Calculations on a neutral Cu-on-Pd antisite in PtPdCu6 (P4/mmm) (32-atom cell) with DFT-r2SCAN yield an average outward displacement of the defect's nearest neighbors of -0.034 Å and a maximum displacement of a host atom from its unrelaxed position of 0.035 Å.

Calculations on a neutral bismuth vacancy (8-fold site) in Ba<sub>4</sub>Bi<sub>2</sub>O (#11) (28-atom cell, from the pure elements) with DFT-r2SCAN yield a formation energy E<sub>f</sub> of 3.37 eV.

Calculations on a zinc substitutional on boron in magnesium boron nitride (#123) (1 in 8) with DFT-r2SCAN yield an a of 3.080 Å, a c of 7.958 Å, an average nearest-neighbor distance at the 2-coordinate dopant site of 1.773 Å and a change in cell volume per atom of 1.160 %.

Calculations on the (100) surface of CaZn2Al2 (I4/mmm) (4.1 Å film) with DFT-PBEsol yield an E<sub>surf</sub> of 1.17 J m-2.

With PET-OMat-S (machine-learned potential), we obtain for MnPdCo<sub>3</sub>Ni<sub>3</sub> (#6) a G<sub>VRH</sub> of 70.66 GPa, an E<sub>VRH</sub> of 186.2 GPa, a highest phonon frequency at q = 0 for the cell used in the calculation of 275.7 1/cm, an alloy formation enthalpy from the P-6m2 parent compounds MnPdNi<sub>6</sub> and MnPdCo<sub>6</sub> of 0.068 meV/atom, a polycrystalline Poisson's ratio ν (Hill average) of 0.317 and a v<sub>L</sub> (polycrystal) of 5.379 km s⁻¹.

Calculations on SrCaRuCuO<sub>6</sub> (#146) with TM (remark: doubtful: the cell isn't fully relaxed) yield a largest local magnetic moment (spin contribution) of 1.494 μ_B.

With r2SCAN+SOC, we obtain for S substituting for Te in Sc4CuTe (P21/m) (1 in 4) an average DOS within approximately ±0.4 eV of the Fermi level of 0.949 states/eV per atom.

With DFT-PBEsol, we obtain for a bromine substitutional on oxygen (next to 1 Ge and 2 Si) in ordered Ge<sub>0.5</sub>Si<sub>0.5</sub>O<sub>2</sub> (#65) (1 in 16) (remark: doubtful: the moment doesn't fit the electron count, so bands are partly filled on this k-mesh) a theoretical width of the largest electronic gap close to E<sub>F</sub> of 1.502 eV and a theoretical E<sub>gap</sub> (HOMO-LUMO) of 0.000 eV.